First-principles data

Ag5 Al1, (10-10)-cut slab, ~9 Å thick ({11-20} of the parent hexagonal lattice), outermost Ag replaced by Li by HSE06 -> vacuum work function 2.93 eV
Pb2 Se2 Sn1 Te1 (P3m1), point defect Sb_Sn, 1 in every 4 substituted by PET-OMat-S (machine-learned potential) -> ΔE_sub 0.76 eV